Computed values

According to TASK, Hg3Zn3S4Se2 in No. 156 has a mh* (harmonic average over directions) of 0.391 mₑ. At the DFT-PBEsol level, Li2CuVS3Se in No. 8 (remark: doubtful) shows a mh* (harmonic average over directions) of 1.519 mₑ. At the AM05 level, SnSi2Ge3N8 in No. 6 shows a mh* (harmonic average over directions) of 1.408 mₑ. According to DFT-r2SCAN, Li2ZnSnSeTe3 in Cm has a mh* (harmonic average over directions) of 0.522 mₑ. At the DFT-PBEsol level, B2NP in No. 156 shows a mh* (harmonic average over directions) of 0.325 mₑ. At the rVV10 level, Mg2Cd3S2Se3 in No. 160 shows a mh* (harmonic average over directions) of 0.292 mₑ. According to MS-PBEl, K2TlAsBr6 in No. 146 has a mh* (harmonic average over directions) of 0.346 mₑ. At the DFT-r2SCAN level, Na2BiOF5 in I4mm (remark: doubtful) shows a mh* (harmonic average over directions) of 5.392 mₑ.